With harmonic transition-state theory on optB88-vdW//rev-vdW-DF2, we obtain for the formation of CHOH* and O* from HCOOH* on the Ru(0001) slab with EtCp preadsorbed at a surface density of 1.9 nm⁻² (surface cell area 1.59 nm²) (remark: the same calculation in rev-vdW-DF2 missed its lab check on clean surfaces' barriers; any barrier to entering the layer is left out) a log₁₀ of the reaction probability per gas-surface collision at 300 °C, without blocking by the layer of -4.0. Calculations on oxygen transfer to the surface (CO₂* → CO* + O*) on tetragonal MoSi₂(112) with Si termination and an initial O adatom density of 7.3 nm⁻² (surface cell area 1.24 nm²) with harmonic transition-state theory on optB88-vdW//rev-vdW-DF2 (remark: the same calculation in rev-vdW-DF2 missed its lab check on clean surfaces' barriers; the layer has a lower arrangement that the search missed; the surface itself rearranges; counts from the reactant's rearranged layer; the top may be too high, as its layer is in a higher form than the reactant's; may include a further rebuilding of the surface; any barrier to entering the layer is left out; only an estimate, as no saddle converged) yield a log₁₀ of the reaction probability per gas-surface collision at 300 °C, without blocking by the layer of 0.0. With harmonic transition-state theory on RPBE//rev-vdW-DF2, we obtain for RhCl(CO)₂* → RhCl(CO)* + CO* on Rh(111) with 7.9 CO/nm² preadsorbed (surface cell area 1.01 nm²) (remark: any barrier to entering the layer is left out; may be too fast, as any rise to the separated fragments isn't counted) a log₁₀ of the reaction probability per gas-surface collision at 300 °C, without blocking by the layer of -10.6. Calculations on the elementary step AlH₂Cl* → AlH₂* + Cl* at the Al/Ir-terminated (110) surface of IrAl with harmonic transition-state theory on rev-vdW-DF2 (remark: this method missed its lab check on barriers) yield a log10 γ at 300 °C, γ = reaction probability per gas-surface collision of 0.0. Calculations on MoO₂Br₂(ads) → MoO₂Br(ads) + Br(ads) on Mo(110) at a NH precoverage of 7.1 nm⁻² (surface cell area 1.12 nm²) with harmonic transition-state theory on RPBE//rev-vdW-DF2 (remark: the layer has a lower arrangement that the search missed; the layer rearranges into a higher form than its reference, and a lower one may exist; the search may have missed a lower arrangement of the layer; may be too fast, as any rise to the separated fragments isn't counted) yield a log₁₀ of the reaction probability per gas-surface collision at 300 °C, without blocking by the layer of 0.0. With harmonic transition-state theory on rev-vdW-DF2, we obtain for the reaction Si2H6* → SiH3SiH2* + H* on Si-terminated C54-TiSi2(111) precovered with 8.8 Br per nm² (1.36 nm² cell) (remark: this method missed its lab check on clean surfaces' barriers; the layer has a lower arrangement that the search missed; the surface itself rearranges; the search may have missed a lower arrangement of the layer; may include a further rebuilding of the surface; the layer is metastable) a log₁₀ of the reaction probability per gas-surface collision at 300 °C, without blocking by the layer of -12.8. Calculations on Al(CH₃)₂Cl(ads) → Al(CH₃)Cl(ads) + CH₃(ads) on θ-CuAl₂(001) (Al termination, acetylacetonate precoverage 2.2 nm⁻²) (1.83 nm² cell, acac: acetylacetonate) with harmonic transition-state theory on rev-vdW-DF2 (remark: this method missed its lab check on clean surfaces' barriers; the layer has a lower arrangement that the search missed; the surface itself rearranges; any barrier to entering the layer is left out; may be too fast, as any rise to the separated fragments isn't counted) yield a log₁₀ of the reaction probability per gas-surface collision at 300 °C, without blocking by the layer of -1.2. Calculations on the reaction Ir(EtCp)(cod)* → Ir(cyclo[CCH2CH2CHCHCH2CH2CH])(EtCp)* + H* on Ir(111) precovered with 0.6 (EtCp) per nm² (1.61 nm² cell, cod: 1,5-cyclooctadiene) with harmonic transition-state theory on rev-vdW-DF2 (remark: this method missed its lab check on clean surfaces' barriers; any barrier to entering the layer is left out; may be too fast, as any rise to the separated fragments isn't counted) yield a log₁₀ of the reaction probability per gas-surface collision at 300 °C, without blocking by the layer of 0.0. Calculations on the loss of a single Cl ligand (Al(acac)Cl₂* → Al(acac)Cl* + Cl*) on CoAl(110) with mixed Al/Co termination (acac: acetylacetonate) with harmonic transition-state theory on RPBE//rev-vdW-DF2 (remark: the saddle has no imaginary mode on a rigid slab) yield a log10 γ at 300 °C, γ = reaction probability per gas-surface collision of -13.3. Calculations on the reaction AlH3(N(CH3)3)* → AlH3* + N(CH3)3* on Al/Ni-terminated NiAl(110) precovered with 22.4 Ni per nm² (surface cell area 0.94 nm²) with harmonic transition-state theory on RPBE//rev-vdW-DF2 (remark: the barrier may be far too high, as the path may not begin at the reactant's lowest pose; only an estimate, as no saddle converged; may be too fast, as any rise to the separated fragments isn't counted) yield a log10 γ at 300 °C, γ = reaction probability per gas-surface collision of 0.0.